| crystal | case | theory | remark | result |
|---|---|---|---|---|
| surface step [AlH₂(Me-amd)]_ads → [AlH₂]_ads + [Me-amd]_ads on the Ru(0001) facet | Me-amd: N,N'-dimethylacetamidinate | optB88-vdW//rev-vdW-DF2 | the same calculation in rev-vdW-DF2 missed its lab check | forward activation barrier from the adsorbed reactant 0.50 eV; ETS − E(gas-phase reactant) -3.00 eV |
| the reaction MoH(CO)* → MoH* + CO* on Mo(110) | - | rev-vdW-DF2 | this method missed its lab check | forward activation barrier from the adsorbed reactant 0.63 eV |